{"formula": "AgPSe", "sg": "#62", "xc": "r2SCAN", "mean atomic volume [Å3/atom]": 23}
{"formula": "CuTeSe", "sg": "#198", "xc": "r2SCAN+rVV10", "mean atomic volume [Å3/atom]": 21}
{"formula": "MnTiO₃-II", "case": "(11-20) facet", "xc": "r2SCAN+U+rVV10", "electron affinity χ from a semilocal functional [eV]": 3.34, "ionization potential (semilocal DFT) [eV]": 5.67}
{"formula": "YPtBi", "sg": "F-43m", "case": "temperature: 300", "xc": "r2SCAN+rVV10", "remark": "without scattering by electrons; metallic, and in good metals electrons carry most of the heat; the lattice part leaves out scattering by electrons, so may be too high", "maximum directional lattice thermal conductivity at room temperature from the Boltzmann transport equation with r2SCAN [W/m·K]": 7.18, "average LTC at room temperature excluding isotope scattering, from r2SCAN Boltzmann transport calculations [W/m·K]": 7.20, "r2SCAN-BTE κl ∥ a at room temperature [W/m·K]": 7.18, "r2SCAN lattice thermal conductivity κL in the b direction at room temperature from the phonon Boltzmann equation [W/m·K]": 7.18, "lattice thermal conductivity along the c axis at room temperature (BTE, r2SCAN) [W/m·K]": 7.18}
{"formula": "Ag₃InGa₂Se₆", "sg": "#82", "case": "substitutional magnesium on the silver site", "xc": "a hydrogen-like model (on r2SCAN+rVV10's band mass)", "remark": "a hydrogen-like estimate", "depth of the donor charge transition level from the CBM [eV]": 0.01, "min(ET − EV, EC − ET) for the deepest defect level [eV]": 0.01}
{"formula": "La₂Ni₂Ag", "sg": "#65", "case": "(061) facet, non-spin-polarized", "xc": "r2SCAN", "surface formation energy [J/m²]": 0.9}
{"formula": "Mo₃Mn₃B₈", "sg": "#25", "case": "(112) facet", "xc": "r2SCAN", "surface formation energy [J/m²]": 2.0}
{"formula": "B2 TiIr", "case": "(111) facet", "xc": "r2SCAN+rVV10", "WF [eV]": 3.8}